DFT results

| Crystal | Space group | Functional | Cell volume per atom [A^3/atom] |
|---|---|---|---|
| AlAgZn | P-6m2 | PET-MAD-S 1.6 (machine-learned potential) | 16 |
| Ca2PbTe3 | Immm | LDA | 31 |
| Ba2Ag5BiSe5S | Cm | PBEsol | 25 |
| Ge4Si3C | P3m1 | LDA | 18 |